Computed values

Within r2SCAN, NbW3Ti2C3 [P3m1] is found to have a volume of 13 Å³/atom.
Within BEEF-vdW, rhombohedral Be2FrBO3F2 [R32] (biaxially strained by +2% in the (0001) plane) is found to have a volume of 15 Å³/atom.
orthorhombic Ga5PN3Sb [Imm2] was studied in PBEsol, where its volume equals 16 Å³/atom.
Within r²SCAN+rVV10, Hf2VS3Te3 [P3m1] is found to have a volume of 25 Å³/atom.